Compound	Space group	System	Method	Remark	Result
isolated slab with 8 metal-atom layers built from bulk ferroelectric Pca21 ZrO2 in the (010) orientation	-	bulk P along [001], H2O surface density of 2 per 27 Å² on each of the two faces	r2SCAN+rVV10	not checked against measurements	tensile surface stress along the 5.08 Å in-plane lattice vector (compression negative) -0.80 N/m; surface stress f_⊥ (perpendicular to the 5.08 Å cell edge, positive for tension) -1.33 N/m; shear surface stress abs(f_12) (axis 1 along the 5.08 Å lattice vector) 0.00 N/m
an isolated pair of neutral As and Rh atoms	-	lowest electronic state found, relative to the separate atoms	scalar-relativistic LDA	not checked against measurements	interatomic potential energy U(r) at r = 1.3 Å 34.08 eV; interatomic potential energy U(r) at r = 1.4 Å 18.55 eV; interatomic potential energy U(r) at r = 1.5 Å 8.836 eV; interatomic potential energy U(r) at r = 1.6 Å 2.804 eV; interatomic potential energy U(r) at r = 1.8 Å -3.002 eV; interatomic potential energy U(r) at r = 2 Å -4.628 eV
gas-phase reaction CdH2 → CdH + H	-	-	r2SCAN-D4//PBE0-D3(BJ)	-	BDE at 298 K 292.0 kJ mol⁻¹
hydroxylated m-HfO2(-111) (2.3 terminal OH and 2.3 μ-OH per nm²)	-	band of the skeletal bend at C bonded to C and two O (mixed with the skeletal bend at C bonded to C and three F; the lower in wavenumber of 2 such; one mode per cell) at the reacting site after the step OH* + CF3COOH → O2CCF3* + H2O, 1.3 nm² surface cell	r2SCAN+rVV10	not checked against measurements; the product may have lower forms	infrared band strength per cell for out-of-plane polarisation 0.4 km/mol
dissociation of adsorbed HCOOH into adsorbed HCOO and H on F-precovered Mo(110) (7.1 F atoms per nm²)	-	supercell area of 1.12 nm²	r2SCAN+rVV10//rev-vdW-DF2	the same calculation in rev-vdW-DF2 missed its lab check on clean surfaces' barriers; the layer rearranges into a higher form than its reference, and a lower one may exist; further bonds break past the saddle	activation energy (E_a) relative to the adsorbed reactant state 0.67 eV; reverse activation barrier from the separately adsorbed products 1.58 eV; transition-state destabilization relative to the clean surface, both energies referenced to the gas (positive = less stable) 0.10 eV
cubic BAs	F-43m, #216	chromium at the boron position, charge state +1, 2 unpaired electrons	HSE06 hybrid DFT	from a small supercell, whose images affect the defect strongly	on-site IFC of Cr (isotropic) 16.5 eV/Å²
breakdown of CH2C(O)CHC(C)O already adsorbed on ruthenium (0001) into CH2C(CH)O* and CCO*	-	-	harmonic transition-state theory on rev-vdW-DF2	this method missed its lab check on barriers	base-10 logarithm of the forward reaction rate constant in s⁻¹ at 200 °C 5.1; base-10 logarithm of the forward reaction rate constant in s⁻¹ at 300 °C 6.7; base-10 logarithm of the forward reaction rate constant in s⁻¹ at 400 °C 7.9; base-10 logarithm of the per-site reverse rate constant in s⁻¹ at 300 °C and unit coverages 5.4
electron ionization of gaseous CdF with loss of a neutral fluorine atom to leave Cd⁺ + 2e⁻	-	-	PBE0-D3(BJ)//ωB97X-D3(BJ)	not checked against measurements	E_th (thermochemical, 0 K) 11.28 eV
OH(ads) on Pt(111)	-	supercell area of 1.29 nm²	r2SCAN+rVV10//rev-vdW-DF2	-	E_f per adsorbate at 0.8 nm⁻² (average, referenced to H2O(g) and H2(g)) 0.51 eV; E_f per adsorbate at 2.3 nm⁻² (average, referenced to H2O(g) and H2(g)) 0.37 eV; E_f per adsorbate at 9.3 nm⁻² (average, referenced to H2O(g) and H2(g)) 0.35 eV; E_f per adsorbate at 11.7 nm⁻² (average, referenced to H2O(g) and H2(g)) 0.38 eV; E_f per adsorbate at 14.8 nm⁻² (average, referenced to H2O(g) and H2(g)) 0.41 eV; E_f per adsorbate at 16.3 nm⁻² (average, referenced to H2O(g) and H2(g)) 0.58 eV
RuAl	Pm-3m	under a constant hydrostatic pressure of 8 GPa, in tension along [111], other stresses relaxed, stress and strain counted from the hydrostatic state	r2SCAN meta-GGA	run without spin, though a magnetic state lies lower at the highest stress	effective elastic modulus of the slowest sound wave at tensile strain ε = 10% 63.9 GPa; effective elastic modulus of the slowest sound wave at tensile strain ε = 12.5% 47.0 GPa
NiAl	Pm-3m, #221	sulfur trapped by the aluminum vacancy	RPBE on rescaled r2SCAN geometries	not checked against measurements; the lone vacancy reconstructs, with one Ni atom moved from its own site to a site of Al	log10 of the vacancy concentration per host atom required to trap 50% of the S at 100 °C -45.6; log10 of the vacancy concentration per host atom required to trap 50% of the S at 400 °C -25.3; log10 of the vacancy concentration per host atom required to trap 50% of the S at 800 °C -16.0
densified amorphous SiO2	-	one NO molecule, at one cell's bottleneck, in a ring of 8 Si and 8 O atoms, centred 1.93 Å from the nearest atom of the undisturbed glass, closest contact O to O 2.39 Å	PBE0-D3(BJ) on r2SCAN+rVV10 geometries	not checked against measurements; the glass is a bond-switching model; the search can miss sites where the gas takes an electron or reacts	activation energy for permeation, from the gas phase to the top of the easiest path through the glass 1.06 eV; activation energy for diffusion, from the most stable site to the top of the easiest path through the glass 1.30 eV
gas-phase dissociation MoOCl(OEt)⁺ → MoO(OEt)⁺ + Cl	-	-	ωB97M-V//ωB97X-D3(BJ)	not checked against measurements	0 K dissociation energy 3.69 eV
amorphous InGaZnO4 with a low mass density of 4.75 g cm⁻³	-	Zn atom (bonded to 4 O; 3.82 Å from the defect) at interstitial H (charge -1; as H on metal; nearest metals In at 1.8 Å, Ga at 3.0 Å, Ga at 3.0 Å, In at 3.0 Å and Zn at 3.1 Å)	r2SCAN meta-GGA	not checked against measurements; a learned potential made the glass; usually not the lowest form at this charge; without the cell's charged background, about 0.2 eV higher per unit of positive charge; with the core hole its sign may differ	Zn 1s BE shift (initial state only) vs. mean Zn BE of the defect-free film 0.30 eV; initial-state ΔBE(Zn 1s) vs. the same atom without the defect 0.01 eV
bare Rh(111)	-	surface Rh atom (bonded to 9 Rh, and to Nb of the adsorbate; 0.1 Å above the adsorbate-free surface's top heavy atom) beside reacted NbCl5 (split into Cl4Nb (on Rh) and Cl (on Rh)), coverage 1.01 per nm²	r2SCAN+rVV10	other products may be lower	d_min(Rh–Rh) 2.66 Å; longest Rh-Rh bond distance 2.76 Å; Rh–Nb(ads) bond length 2.30 Å
C	Fd-3m	interstitial Fe, charge +1, 1 unpaired electron	DFT (PBEsol)	from a small supercell, whose images affect the defect strongly	on-site spring constant k_min of iron in the most compliant direction 43.8 eV/Å²; intermediate principal on-site spring constant k_mid of iron 50.1 eV/Å²; on-site force constant of Fe along the stiffest direction 70.3 eV/Å²
Cu	Fm-3m, #225	pair of substitutional Al and S atoms on the Cu sublattice, cell with 108 lattice sites, actual separation 3.72 Å, nominal site separation 3.57 Å, 4 mutual host neighbours	RPBE on rescaled r2SCAN geometries	the same calculation in r2SCAN missed its lab check on indium's pairs in Cu and Ag	binding energy E_b (positive values indicate an attractive interaction) 0.010 eV
short-circuited NiSi2(111)/wz-ZnO(0001)/NiSi2(111) heterostructure with each electrode terminated by its Si plane	-	8 cation planes thick, fluorite-type NiSi2 strained to fit the film, abrupt single-domain model, at the interface that the polarization points toward	r2SCAN+rVV10	not checked against measurements	N_contacts/A for Zn(film)–Si(electrode) 8.3 per nm²; smallest interatomic separation between film-side Zn and electrode-side Si 2.44 Å; mean interfacial bond length between film Zn and electrode Si 2.45 Å; N_contacts/A for Zn(film)–Ni(electrode) 2.8 per nm²; smallest interatomic separation between film-side Zn and electrode-side Ni 2.68 Å; mean interfacial bond length between film Zn and electrode Ni 2.68 Å
Ir(111), with a quarter layer of O in fcc hollows (2×2)	-	C atom (bonded to 3 C and Ir) of intact adsorbed (1,3-cyclohexadiene)(methylcyclopentadienyl)iridium, coverage 0.98 per nm²	RPBE ΔSCF on r2SCAN+rVV10 geometries	its lab check passed, but had no case like this	binding energy E_b of the carbon 1s level with respect to the Fermi energy after calibration to one experimental line 285.32 eV
antipolar Pbca phase of ZrO2 with 6.25% of the cations replaced by Gd, another 6.25% by Ga and 3.12% of the O atoms removed for charge compensation	-	stress-free, Zr28Gd2Ga2O62 SQS supercell, one configuration	HSE06 on r2SCAN+rVV10 geometries	not checked against measurements; 4f levels left out	calculated energy band gap (counting any defect levels) 5.21 eV
amorphous In-Ga-Zn oxide (In:Ga:Zn = 4:1:1)	-	Ga atom (bonded to 5 O; 3.44 Å from the defect) at an O vacancy holding one H (charge +1; as H on metal; the missing O was bonded to 3 In and 1 Zn; nearest metals In at 2.0 Å, In at 2.2 Å, Zn at 2.3 Å, In at 2.4 Å and Zn at 3.2 Å)	r2SCAN meta-GGA	such values missed their lab check; a learned potential made the glass	⁷¹Ga C_Q 13.1 MHz; quadrupolar asymmetry 0.85
Al(CH3CH(CH2)CH3)Cl2 adsorbed on Al/Co-terminated CoAl(110)	-	-	optB88-vdW//rev-vdW-DF2	the same calculation in rev-vdW-DF2 missed its lab check on binding energies; some starts fell apart, so it may be short-lived	harmonic Gibbs free energy of adsorption at 10 Pa and 200 °C -0.71 eV; harmonic Gibbs free energy of adsorption at 10 Pa and 300 °C -0.42 eV; harmonic Gibbs free energy of adsorption at 10 Pa and 400 °C -0.15 eV
CoSi2	-	B step (close-packed, with a triangular microfacet) on the (111) surface, fluorite structure, unreconstructed, terrace ending in a whole Si-Co-Si layer, one layer high, from the vicinal (110) surface with terraces 4.3 Å wide, lowest-energy edge termination in PBEsol at midway chemical potentials, whose least coordinated atom is Co with 6 neighbours, stoichiometric	DFT (PBEsol)	such dipoles came out smaller than the few measured ones	step dipole per period along the edge (positive values lower the work function) 0.085 D
bare MgO(100)	-	reaction Mg* + CH3SH(g) → Mg(SCH3)* + H* (on O) at a top Mg atom (originally bonded to 5 O), 1.41 nm² cell	rev-vdW-DF2//r2SCAN+rVV10	not checked against measurements	ΔE of ligand uptake -0.36 eV